r²SCAN predicts that the (110) O8 Pd3 Zn2 surface [No. 12] (10.0 Å film) has a CBM depth below vacuum of 6.34 eV.